DFT results

Ta3AgAu [I4mm, tetragonal] / SOGGA / electronic DOS in a window of about ±0.4 eV centered on the Fermi energy: 0.583 states/eV per atom / E_mix (ref. Ta3Au2 and Ta3Ag2, both I4/mmm): -4.406 meV per atom